Simulation summary

alpha-GaN, Cr dopant on a Ga site (CrGa), charge 0, spin 3/2, about C1 symmetry, nucleus: Cr with 4 N at 1.95 to 1.99 Å, part of the defect and with the most spin by PBEsol on HSE06 geometries (remark: not checked against measurements) => quadrupole coupling eQVzz/h of ⁵³Cr -23.2 MHz
monoclinic Ga2O3, Cr dopant on a Ga site (CrGa), charge +1, spin 1, on the Ga site with 6 O at a mean 2.00 Å, about Cs symmetry, nucleus: Cr with 6 O at 1.85 to 2.02 Å, part of the defect and with the most spin by r2SCAN on HSE06 geometries (remark: not checked against measurements) => quadrupole coupling eQVzz/h of ⁵³Cr 28.8 MHz
alpha-quartz SiO2, Cr dopant on a Si site (CrSi), charge 0, spin 1, about C2 symmetry, nucleus: Cr with 4 O at 1.74 Å, part of the defect and with the most spin by DFT-HSE06 (remark: not checked against measurements) => quadrupole coupling eQVzz/h of ⁵³Cr 2.39 MHz, field-gradient asymmetry η 0.51
diamond cubic Si (Fd-3m, cubic), Cr–Ge complex (Cr(i)–Ge(Si)), charge +1, spin 5/2, about C2v symmetry, nucleus: Cr with 9 Si at 2.47 to 2.76 Å and 1 Ge at 2.78 Å, part of the defect and with the most spin by PBEsol on HSE06 geometries (remark: not checked against measurements) => quadrupole coupling eQVzz/h of ⁵³Cr -0.36 MHz